Simulation summary

Compound	System	Method	Remark	Segregation-induced change in GB specific resistance [fΩ m²]	ASR (area-specific resistance) [fΩ m²]	R̄ [%]	Landauer conductance per unit cross-sectional area [×10¹⁵ S/m²]
Cl-decorated Σ13(510)/[001] STGB in bcc-Mo	substituting for Mo, 1.32 solute atoms per nm²	LAK + Landauer transport	the same calculation in r2SCAN missed its lab check on pure metals' clean boundaries; may not be converged	0.181	0.806	49.0	0.6079